crystal & symmetry & method & interband spacing to the next-higher band at the electron band edge [eV] & smallest separation ΔE_min to the next band for near-edge hole states [eV] & smallest principal effective mass of holes [mₑ] & maximum eigenvalue of the hole effective-mass tensor [mₑ] & energy separation between the VBM and the opposite-spin valence band edge [eV] & VB1–VB2 splitting at the VBM [eV] \\
\hline
Ba5 O2 Sb2 & #123 & r²SCAN & 0.63 & 0.00 & 0.29 & 0.65 & 0.00 & 0.00 \\
wurtz-stannite Li₂CdSnS₄ & - & r²SCAN+rVV10 & 0.64 & 0.00 & 1.21 & 2.18 & 0.00 & 0.04 \\